DFT results

t-ZrO2 (100) slab in vacuum (P42/nmc, 8 cation layers), Miller indices referred to a 3.6 × 3.6 × 5.2 Å cell, under +3% biaxial strain, clean surfaces
functional: r2SCAN+rVV10
remark: not checked against measurements; the film left that phase as it relaxed, and what it became depends on the search
average net cation charge from Bader analysis in cation layer 1 from the surface, mean of both surfaces: 2.61 e
average net cation charge from Bader analysis in cation layer 2 from the surface, mean of both surfaces: 2.64 e
average net cation charge from Bader analysis in cation layer 3 from the surface, mean of both surfaces: 2.66 e
average net cation charge from Bader analysis in cation layer 4 from the surface, mean of both surfaces: 2.66 e

5-layer stack of WS2 in AbA BcB CbC BcB CaC stacking, stacking written from the bottom layer up, anion sites capitalized
functional: optB86b-vdW
remark: not checked against measurements
lattice constant (fixed at the monolayer value): 3.168 Å
binding energy per pair of adjacent layers: 25.25 meV/Å²
potential step (top vacuum minus bottom vacuum): -115.2 mV
P_2D (out of plane, positive upward): -1.020 pC/m

*SiHF3 → *SiHF2 + *F on the Co/Si-terminated CoSi(100) facet
functional: harmonic transition-state theory on RPBE//rev-vdW-DF2
log10 of the forward rate coefficient in s⁻¹ at 200 °C: 4.3
log10 of the forward rate coefficient in s⁻¹ at 300 °C: 5.7
log10 of the forward rate coefficient in s⁻¹ at 400 °C: 6.7
lg(k_rev/s⁻¹) at 300 °C, site-normalised, unit coverages: 9.4
log10 of the reactive sticking coefficient at 300 °C: -5.5

polar Pca2₁ phase of Hf0.5Zr0.5O2 with 3.12 cat.% Cd and compensating vacancies on 1.56% of O sites, fully relaxed, one Zr16Hf15CdO63 SQS, uniform shift-across (SA) switching path through Pbcm, O passing through the cation planes
functional: DFT (PBEsol)
remark: not checked against measurements
energy barrier for polarization reversal: 150.8 meV per formula unit
total energy change on polarization reversal with the dopant configuration frozen: 0.7 meV per formula unit
ferroelectric polarization Ps along c, half of the total reversal 2P_s: 65.2 μC/cm2

quartz (SiO2) (P3_221), C replacing Si, charge -1, spin 1/2, about C1 symmetry, nucleus: Si with 4 O at 1.61 to 1.63 Å, 2.65 Å from the atom with the most spin
functional: r2SCAN on HSE06 geometries
remark: this charge is never the stable one
Voronoi spin population of the atom: 0.004 electrons

β-Si3N4(0001) with 6.0 NH2 and 6.0 NH per nm², etch step (*N)2SiF2 + HF(g) + MeOH(g) → (*N)SiF3 + *NH + CH3OH(g) (HF breaking the Si-N back bond, with MeOH as the proton's relay; once the site has reacted with 1 HF; the site also has a dative bond to *NH2), 1.50 nm² cell
functional: RPBE//r2SCAN+rVV10
remark: not checked against measurements; a better way to the gas may need less
E_des of the gaseous product: 0.07 eV

adsorption system of SnBr4 on hydroxylated Al2O3(0001) (α phase), 15.3 bridging OH nm^-2, adsorbed as the whole molecule, 0.73 per square nanometre
functional: rev-vdW-DF2//r2SCAN+rVV10
remark: not checked against measurements; a bond of the surface opens
adsorption energy, negative when adsorption is favourable: -0.75 eV

isolated neutral He–Lu atom pair, lowest potential curve found, separated-atom asymptote set to zero
functional: scalar-relativistic r2SCAN
remark: not checked against measurements
interaction energy ΔE_int at 1.4 Å: 4.476 eV
interaction energy ΔE_int at 1.5 Å: 3.004 eV
interaction energy ΔE_int at 1.6 Å: 2.046 eV
interaction energy ΔE_int at 1.8 Å: 1.028 eV
interaction energy ΔE_int at 2 Å: 0.596 eV
interaction energy ΔE_int at 2.2 Å: 0.392 eV

SiO2 on the basal planes of 4H-SiC, Si atom (bonded to 4 C at 1.84 to 1.87 Å; bonded to the added C; 3.5 Å into the 4H-SiC from the interface at the C face (000-1) of 4H-SiC) at interstitial C (charge +2; 5.3 Å into the 4H-SiC from the interface at the C face (000-1) of 4H-SiC) in a stack
functional: PBEsol ΔSCF on HSE06 geometries
remark: atoms' shifts narrowly missed their lab check; one small model of the interface; the frozen core made Si's shifts 12% too large in test molecules
Si 2p CLS vs. the same atom with the defect absent: 0.92 eV
Si 2p ΔBE, initial-state part (with defect minus without, same atom): 1.00 eV
final-state contribution to the Si 2p core-level shift relative to the same atom without the defect: -0.08 eV

the aqueous cleavage of the Ge-Si bond of Ge(GeH3)(SiH3)(OH)-SiH3 (a cluster model of SiGe) by HF2⁻, 3 further explicit waters, etchant at 1 mol/L, direct path with no adduct
functional: PBE0-D3(BJ)/SMD//B3LYP-D4
remark: this method missed its lab check; no saddle was found, so a constrained structure stands in for it
free energy of activation for step 1 (Ge-Si bond rupture with Ge-F bond formation) relative to the separate reactants at 25 °C: 149.3 kJ/mol

dissociative electron attachment to gas-phase W(C2H4)(CO)4 producing W(CO)4⁻ and C2H4
functional: ωB97M-V//ωB97X-D3(BJ)
remark: not checked against measurements
minimum energy thermochemically required for the reaction at 0 K: -0.08 eV

dissociation of CH3CF3 into CF3CH2 and H in the gas phase, parent molecule: 1,1,1-trifluoroethane
functional: ωB97M-V//ωB97X-D3(BJ)
remark: not checked against measurements
BDE(0 K): 4.49 eV

pristine Cu(111), trimethoxy(propyl)silane adsorbed, cell footprint 1.48 nm²
functional: transition-state theory on optB88-vdW//r2SCAN+rVV10
remark: not checked against measurements
activation energy for molecular desorption from the Arrhenius equation at 250 °C: 1.01 eV
log10 of the molecular desorption rate constant in s⁻¹ at 150 °C: 6.6
log10 of the molecular desorption rate constant in s⁻¹ at 250 °C: 8.9
log10 of the molecular desorption rate constant in s⁻¹ at 350 °C: 10.5
log10 of the molecular desorption rate constant in s⁻¹ at 450 °C: 11.6

gas-phase reaction MgCp(SiH3) → MgCp + SiH3
functional: ωB97M-V//PBE0-D3(BJ)
remark: not checked against measurements
bond dissociation enthalpy at 298 K: 268.3 kJ/mol
reaction Gibbs free energy at 298 K and 1 bar: 223 kJ/mol
reaction Gibbs free energy at 500 K and 1 bar: 190 kJ/mol
reaction Gibbs free energy at 700 K and 1 bar: 157 kJ/mol

amorphous HfO2 surface with an F coverage of 6.7 nm⁻², ligand transfer F* + Zn(CH3)2 → CH3* + ZnF(CH3), which hands CH3 to a top Hf atom (originally bonded to 5 F and 1 O), simulation cell with a 1.19 nm² cross-section parallel to the surface
functional: transition-state theory on ωB97M-V//r2SCAN+rVV10
remark: r2SCAN+rVV10 missed its lab check on barriers; a higher saddle may lie on the way; a lower path may exist; one patch of a glass that a learned potential made; the barrier may be largely the molecule's release from another site; the products lie above the transition state; the surface is metastable, as it has a lower form
common logarithm of the reaction frequency per free site in s⁻¹ at 150 °C, gas supplied at 1 Torr: -2.1
common logarithm of the reaction frequency per free site in s⁻¹ at 250 °C, gas supplied at 1 Torr: -1.4
common logarithm of the reaction frequency per free site in s⁻¹ at 350 °C, gas supplied at 1 Torr: -0.9
log10 of the unimolecular rate constant in s⁻¹ at 150 °C, adsorbed state to transition state: -0.7
log10 of the unimolecular rate constant in s⁻¹ at 250 °C, adsorbed state to transition state: 2.0
log10 of the unimolecular rate constant in s⁻¹ at 350 °C, adsorbed state to transition state: 3.8

reaction cyclo[CH(SiCl)CHCHCHCH]* → cyclo[CH(Si)CHCHCHCH]* + Cl* on Si/Ti-terminated C54-TiSi2(131) (axes a < b < c)
functional: r2SCAN+rVV10//rev-vdW-DF2
remark: not checked against measurements
energy of reaction with all species adsorbed separately: -1.02 eV

substitutional Ni at a site 3.1 Å below the W(100) surface
functional: rev-vdW-DF2
remark: this method missed its lab check on pure metals
E_sub (Ni replacing W, vs. solid W and FM solid Ni): 1.25 eV
energy change on moving the impurity to this site from an equivalent site 4.6 Å below the surface: 0.10 eV

SiO2/Si0.75Ge0.25(001) system with the in-plane lattice parameter fixed to that of Si, O atom (bonded to 2 Si at 1.64 to 1.65 Å with an angle of 152°; 1.5 Å from the defect's centre; 1.0 Å into the amorphous SiO2 from the interface) at a Ge vacancy (charge 0; 0.5 Å into the Si0.75Ge0.25 from the interface) in a stack
functional: PBEsol ΔSCF on HSE06 geometries
remark: atoms' shifts narrowly missed their lab check; one small model of the interface; the alloy is an ordered stand-in; atoms move off their sites
O 1s CLS vs. the same atom with the defect absent: 0.21 eV
O 1s ΔBE, initial-state part (with defect minus without, same atom): 0.26 eV
final-state contribution to the O 1s core-level shift relative to the same atom without the defect: -0.05 eV

polar orthorhombic ZrO2 with both Ge substitution (3.12% of cation sites) and uncompensated O-site vacancies (1.56% of O sites), fully relaxed, one Zr31GeO63 SQS, uniform shift-across (SA) switching path through Pbcm, O passing through the cation planes
functional: DFT (PBEsol)
remark: the same calculation in r2SCAN+rVV10 missed its lab check; real films switch at far lower fields
forward-switching intrinsic Ec, from the steepest gradient of the energy–polarization path: 13.6 MV/cm
intrinsic switching field from the maximum slope of the energy path, backward: 13.6 MV/cm

Ni(EtCp) adsorbed on Ni/Si-terminated NiSi(111)
functional: RPBE//rev-vdW-DF2
remark: the same calculation in rev-vdW-DF2 missed its lab check
E_form (ref. Ni(s), CH4(g), H2(g)): 6.93 eV

the aqueous cleavage of the Ge-Ge bond of Ge(GeH3)F2-GeH3 (a cluster model of germanium) by F⁻, 3 further explicit waters, etchant at 1 mol/L, associative path
functional: ωB97M-V/C-PCM//B3LYP-D4
remark: this method missed its lab check; B3LYP-D4 and ωB97M-V disagree, so the saddle may be misplaced; ωB97M-V's barriers for Ge and SiGe are far above those from measured etch rates
Δ‡G at 25 °C (greatest increase from the reactants or any preceding local minimum): 110.6 kJ/mol
log10(k_Eyring/s⁻¹) per bond at 25 °C with 1 mol/L etchant: -6.6

amorphous In-Ga-Zn oxide (In:Ga:Zn = 3:2:1), In atom (bonded to 5 O; 3.72 Å from the defect) at an O vacancy holding two H (charge 0; as two H on metals; the missing O was bonded to 2 In, 1 Ga and 1 Zn; nearest metals Zn at 1.9 Å, Ga at 2.1 Å, In at 2.5 Å, In at 3.1 Å and In at 3.6 Å)
functional: r2SCAN meta-GGA
remark: such values missed their lab check, which had only other elements; a learned potential made the glass; the sign means little, as η is near 1
¹¹⁵In nuclear quadrupole coupling constant (C_Q): 244 MHz
EFG asymmetry parameter η: 0.95

amorphous HfO2 between TiN(001) electrodes with 5.2 more O per nm², Ti atom (bonded to 6 N at 2.11 to 2.15 Å; 4.3 Å into the electrode from the electrode's outer plane) in a stack
functional: PBEsol ΔSCF on r2SCAN geometries
remark: atoms' shifts narrowly missed their lab check; one small model of the interface; the stack has a lower, rebuilt form
titanium 2p3/2 photoelectron binding energy Eb below the Fermi level, calibrated to one experimental reference line: 455.51 eV
Ti 2p binding energy shift relative to the average peak position in the electrode interior: 0.00 eV
initial-state ΔBE(Ti 2p) vs. mean line in the electrode interior: 0.00 eV
final-state contribution to the Ti 2p core-level shift relative to the mean line inside the electrode: 0.00 eV

*CH2N → *HCN + *H on NbSi2(10-12) (Si-terminated)
functional: harmonic transition-state theory on optB88-vdW//rev-vdW-DF2
remark: the same calculation in rev-vdW-DF2 missed its lab check on barriers; the surface itself rearranges
log10 of the forward rate coefficient in s⁻¹ at 200 °C: -0.3
log10 of the forward rate coefficient in s⁻¹ at 300 °C: 2.1
log10 of the forward rate coefficient in s⁻¹ at 400 °C: 3.7

*Al(CH3)Cl2 → *Al(CH3)Cl + *Cl on RuAl(100) (Al-terminated)
functional: harmonic transition-state theory on RPBE//rev-vdW-DF2
log10 of the forward rate coefficient in s⁻¹ at 200 °C: 8.4
log10 of the forward rate coefficient in s⁻¹ at 300 °C: 9.2
log10 of the forward rate coefficient in s⁻¹ at 400 °C: 9.8
lg(k_rev/s⁻¹) at 300 °C, site-normalised, unit coverages: 11.0
log10 of the reactive sticking coefficient at 300 °C: 0.0

AlF* + H* → Al* + HF* on the Ir(111) surface
functional: harmonic transition-state theory on RPBE//rev-vdW-DF2
remark: a lower minimum lies just before the saddle; no saddle was found on the path
log10 of the forward rate constant in site⁻¹ s⁻¹ at 200 °C and unit coverages: -11.5
log10 of the forward rate constant in site⁻¹ s⁻¹ at 300 °C and unit coverages: -6.8
log10 of the forward rate constant in site⁻¹ s⁻¹ at 400 °C and unit coverages: -3.6

reaction 3 Ir(Me-amd)(CO)2(g) + 10 SiH2I2(g) → Ir3Si5(s) + 5 SiI4(g) + 3 CH3CHNCH3(g) + 3 CH2NH(g) + 6 CO(g) + 17/2 H2(g), Me-amd: N,N'-dimethylacetamidinate
functional: RPBE//rev-vdW-DF2
remark: this method missed its lab check, putting depositions too far uphill
reaction energy (electronic): 1.86 eV
free energy change of the reaction at 200 °C, 1 bar of each gas: -5.59 eV
free energy change of the reaction at 300 °C, 1 bar of each gas: -6.98 eV
free energy change of the reaction at 400 °C, 1 bar of each gas: -8.38 eV

gaseous AlH2(NCO), name: dihydrido(isocyanato)aluminium
functional: ωB97X-D3(BJ)
Hirshfeld atomic charge of Al: 0.61 e
net charge on each H atom from Hirshfeld population analysis: -0.15 e
Hirshfeld charge on the isocyanato ligand: -0.31 e

amorphous InGaZnO4 (a-InGaZnO4), Ga atom (neighbours O at 1.79, 1.85 and 1.86 Å; H at 1.61 Å; nearest metal Zn at 2.97 Å; 1.61 Å from the defect) at an O vacancy holding one H (charge +1; as H on metal; the missing O was bonded to 2 Ga and 1 Zn; nearest metals Ga at 1.8 Å, Zn at 2.0 Å, Ga at 2.8 Å, In at 2.9 Å and In at 3.4 Å)
functional: LAK ΔSCF on r2SCAN geometries
remark: not checked against measurements; a learned potential made the glass; includes a lasting rearrangement of the glass; without the cell's charged background, about 0.2 eV higher per unit of positive charge
XPS chemical shift ΔEb of the Ga 2p level relative to its mean in the defect-free film: -0.16 eV

Si2N2O on (001)-oriented Si, Si atom (bonded to 1 N at 1.76 Å and 3 Si at 2.30 to 2.35 Å; 1.1 Å into the Si from the interface) in a stack
functional: HSE06 ΔSCF
remark: atoms' shifts narrowly missed their lab check; one small model of the interface; the frozen core made Si's shifts 12% too large in test molecules
Si 2p binding energy shift relative to the average inside the Si layer: 0.38 eV

conversion of aqueous [Zn(H2O)6]²⁺ to [Zn(CH3O3S)(H2O)5]⁺ by uptake of CH3O3S⁻ and loss of H2O, ligand, in any protonation state: methanesulfonate
functional: ωB97M-V/SMD//B3LYP-D4 with no outer waters
remark: this method missed its lab check; the method's mean absolute error on like measurements is 8.1 log units
lg K for complex formation at 25 °C: 1.5
ΔrG° at 25 °C: -8.6 kJ/mol

rock-salt GaN doped with 16.7 at.% Yb (cation basis), relaxed lattice parameters and positions (zero stress), one Ga40Yb8N48 SQS, no configurational averaging
functional: HSE06 on r2SCAN+rVV10 geometries
remark: not checked against measurements; 4f levels left out
VBM position with the wurtzite VBM as zero, anion-aligned: 0.49 eV
CBM relative to wurtzite CBM (aligned at the anions): -0.23 eV